Simulation summary

Crystal & System & Functional & Remark & Result \\
\hline
freestanding (101)-oriented tetragonal Hf0.5Zr0.5O2 (P42/nmc) thin film with a thickness of 5 cation layers & 1 O replaced (2 Cl for each) per 45 Å² surface cell per side, layer-by-layer Hf/Zr ordering, indices of the 3.6 × 3.6 × 5.2 Å bulk cell & r2SCAN+rVV10 & not checked against measurements & mean bond length of Cl bound to 1 cation (at the surface) 2.40 Å; mean Bader charge of Cl bound to 1 cation (at the surface) -0.64 e; mean bond length of Cl bound to 3 cations (at the surface) 2.78 Å; mean Bader charge of Cl bound to 3 cations (at the surface) -0.70 e; mean bond length of O bound to 3 cations (at the surface) 2.15 Å; mean Bader charge of O bound to 3 cations (at the surface) -1.33 e \\
freestanding ZrO2 membrane with (011) faces and 8 cation layers, derived from the monoclinic P21/c polymorph & HCl coverage of 3 per 38 Å² on each side & r2SCAN+rVV10 & not checked against measurements & mean bond length of Cl bound to 1 cation (at the surface) 2.52 Å; mean Bader charge of Cl bound to 1 cation (at the surface) -0.67 e; mean bond length of Cl bound to 2 cations (at the surface) 2.54 Å; mean Bader charge of Cl bound to 2 cations (at the surface) -0.66 e; mean bond length of O bound to 3 cations (at the surface) 2.10 Å; mean Bader charge of O bound to 3 cations (at the surface) -1.30 e \\
polar o-phase (Pca21) HfO2 (101) film with 8 layers of metal ions and vacuum on both sides & polar c axis, 1 O replaced by 2 Cl apiece on each surface per 36 Å² cell, faces labeled by the as-cut polarization & r2SCAN+rVV10 & not checked against measurements; the film left that phase as it relaxed, and what it became depends on the search & mean bond length of Cl bound to 1 cation (at the polarization's negative face) 2.36 Å; mean Bader charge of Cl bound to 1 cation (at the polarization's negative face) -0.64 e; mean bond length of Cl bound to 2 cations (at the polarization's negative face) 2.68 Å; mean Bader charge of Cl bound to 2 cations (at the polarization's negative face) -0.69 e; mean bond length of O bound to 3 cations (at the polarization's negative face) 2.08 Å; mean Bader charge of O bound to 3 cations (at the polarization's negative face) -1.29 e \\
unsupported (001) thin film of brookite-phase TiO2 with 6 cation layers & hkl in the 9.2 × 5.4 × 5.1 Å cell setting, 2 HCl/50 Å² adsorbed on each face & r2SCAN+rVV10 & not checked against measurements & mean bond length of Cl bound to 1 cation (at the surface) 2.30 Å; mean Bader charge of Cl bound to 1 cation (at the surface) -0.61 e; mean bond length of O bound to 2 cations (at the surface) 1.82 Å; mean Bader charge of O bound to 2 cations (at the surface) -1.06 e; mean bond length of O bound to 3 cations (at the surface) 1.97 Å; mean Bader charge of O bound to 3 cations (at the surface) -1.17 e \\